We ran DFT-PBEsol on the neutral point defect Cu(Ru) in CuNi₆Ru (#123) (32-site supercell, all Δμ = 0 relative to the elemental phases) and found that its formation energy is -0.29 eV. When the neutral point defect V(Sb) (site 3 of 7) in Al₃In₄Sb₇ (#8) (42-site supercell, all Δμ = 0 relative to the elemental phases) is calculated with DFT (LDA) (remark: doubtful: it includes the strain energy of another functional's geometry), the formation energy is 3.32 eV. When the neutral point defect Cr(In) in ordered Cr₂In₀.₅Al₀.₅C (#187) (32-site supercell, all Δμ = 0 relative to the elemental phases) is calculated with DFT-PBEsol (remark: doubtful), the formation energy is 0.21 eV. When the neutral point defect V(Ga) (next to 1 As and 3 P) in Ga₅NP₂As₂ (#44) (30-site supercell, all Δμ = 0 relative to the elemental phases) is calculated with SOGGA (remark: doubtful: it includes the strain energy of another functional's geometry), the formation energy is 2.98 eV. When a neutral Ni vacancy (site 2 of 2) in Ni4Cu3 (I4/mmm) (35-atom cell, Cu-rich) is calculated with DFT-r2SCAN, the formation energy is 1.47 eV. When the neutral point defect W(Ir) (site 3 of 4) in PtIr₉W₂ (#123) (48-site supercell, all Δμ = 0 relative to the elemental phases) is calculated with PET-MAD-S 1.6 (machine-learned potential), the formation energy is 0.69 eV. We ran DFT-PBEsol on the neutral point defect In(Ga) (site 2 of 2) in GaInScN₃ (#5) (36-site supercell, all Δμ = 0 relative to the elemental phases) and found that its formation energy is 0.71 eV. We ran r2SCAN+rVV10 on the neutral point defect Hᵢ in BiSrBS₄ (#2) (28-site supercell, all Δμ = 0 relative to the elemental phases) (remark: doubtful: it includes the strain energy of another functional's geometry) and found that its formation energy is 1.48 eV. We ran DFT-HSE06 on the neutral point defect Vac(C) (next to 2 Ti, 3 V and 1 Zr) in V₃Ti₂ZrC₆ (#2) (24-site supercell, all Δμ = 0 relative to the elemental phases) (remark: doubtful: it includes the strain energy of another functional's geometry) and found that its formation energy is 0.16 eV. When the neutral point defect Ag(Cu) in Cu₂Ag (#139) (27-atom simulation cell, Cu-rich chemical potentials) is calculated with DFT-PBEsol, the formation energy is -0.10 eV. We ran DFT-PBEsol on a neutral As vacancy in Ca2AlGeAs (P-1) (30-atom cell, from the pure elements) and found that its formation energy is 2.74 eV. We ran DFT-PBEsol on the neutral point defect V(Hf) in ordered Hf₀.₂₅Zr₀.₇₅Sb₀.₅P₀.₅ (#156) (32-site supercell, all Δμ = 0 relative to the elemental phases) and found that its formation energy is 3.59 eV. We ran DFT-r2SCAN on a neutral Al vacancy (next to 8 Al, 2 Nb and 2 Ta) in TaNbMoAl9 (Cm) (36-atom cell, from the pure elements) and found that its formation energy is 1.64 eV. When the neutral point defect Oᵢ in CrS₂ (#160) (48-atom simulation cell, S-rich chemical potentials) is calculated with DFT (LDA) (remark: doubtful: it includes the strain energy of another functional's geometry), the formation energy is -1.21 eV. When the neutral point defect Hᵢ in InZnCaBa (#216) (32-site supercell, all Δμ = 0 relative to the elemental phases) is calculated with DFT-HSE06 (remark: doubtful: it includes the strain energy of another functional's geometry), the formation energy is -0.20 eV. When the neutral point defect V(S) (site 2 of 8) in ordered Mg₀.₁₂₅Hg₀.₅Zn₀.₃₇₅S (#156) (48-site supercell, all Δμ = 0 relative to the elemental phases) is calculated with DFT-r2SCAN, the formation energy is 2.74 eV. We ran r2SCAN+SOC on the neutral point defect Bi(In) (site 2 of 2) in BiIn₃Te₄ (#139) (32-site supercell, all Δμ = 0 relative to the elemental phases) (remark: doubtful: it includes the strain energy of another functional's geometry) and found that its formation energy is 0.53 eV. When a neutral Ge interstitial in BaPd6Ge4 (P-6m2) (33-atom cell, from the pure elements) is calculated with DFT-HSE06 (remark: doubtful: it includes the strain energy of another functional's geometry), the formation energy is 2.50 eV. We ran DFT-r2SCAN on the neutral point defect V(Na) in NaHF₂ (#58) (32-site supercell, all Δμ = 0 relative to the elemental phases) and found that its formation energy is 7.84 eV. We ran DFT-PBEsol on the neutral point defect V(Cl) in a sheet of LuHCl (24-site supercell, all Δμ = 0 relative to the elemental phases) and found that its formation energy is 4.16 eV. We ran DFT-r2SCAN on the neutral point defect V(Ni) in Sn₂CuNi (#51) (32-site supercell, all Δμ = 0 relative to the elemental phases) and found that its formation energy is 0.34 eV. When the neutral point defect Hf(Y) in HfY₂P₃ (#139) (30-site supercell, all Δμ = 0 relative to the elemental phases) is calculated with PET-OMAD-S (machine-learned potential), the formation energy is 0.64 eV. When the neutral point defect Ge(Ti) (11-fold site) in Ti₅Ge₂Sb (#140) (32-site supercell, all Δμ = 0 relative to the elemental phases) is calculated with DFT-r2SCAN, the formation energy is 1.91 eV. When the neutral point defect Cuᵢ in Cu₂Ag₇ (#148) (36-atom simulation cell, Cu-rich chemical potentials) is calculated with DFT-HSE06 (remark: doubtful: it includes the strain energy of another functional's geometry), the formation energy is 1.74 eV. When the neutral point defect V(Pd) (site 4 of 5) in Pd₁₂Mn₃Sb (#123) (32-site supercell, all Δμ = 0 relative to the elemental phases) is calculated with BEEF-vdW (remark: doubtful: it includes the strain energy of another functional's geometry), the formation energy is 0.97 eV. We ran DFT-HSE06 on the neutral point defect V(Al) (next to 6 Al, 3 Nb and 3 Zr) in Al₂NbZr₃C₂ (#156) (32-site supercell, all Δμ = 0 relative to the elemental phases) (remark: doubtful: it includes the strain energy of another functional's geometry) and found that its formation energy is 3.33 eV. When a neutral N vacancy in KCdN3O6 (R3) (33-atom cell, from the pure elements) is calculated with DFT-r2SCAN, the formation energy is 1.32 eV. When the neutral point defect Cu(Pd) in In₄CuPd₂ (#166) (28-site supercell, all Δμ = 0 relative to the elemental phases) is calculated with optPBE-vdW (remark: doubtful: it includes the strain energy of another functional's geometry), the formation energy is 0.85 eV. When a neutral As-on-P antisite (site 1 of 2) in In2PAs (Cm) (32-atom cell, from the pure elements) is calculated with DFT-HSE06, the formation energy is -0.04 eV. When a neutral Fe-on-Al antisite in Zr6FeAl2 (P-62m) (27-atom cell, from the pure elements) is calculated with DFT-r2SCAN, the formation energy is 1.98 eV. We ran PET-OMat-S (machine-learned potential) on the neutral point defect V(Ge) (site 2 of 2) in LaGe₂NbO₈ (#82) (60-site supercell, all Δμ = 0 relative to the elemental phases) and found that its formation energy is 7.56 eV. When a neutral Zn vacancy (site 2 of 2) in NiCu7Zn4 (P-1) (24-atom cell, from the pure elements) is calculated with BEEF-vdW (remark: doubtful: it includes the strain energy of another functional's geometry), the formation energy is 0.77 eV.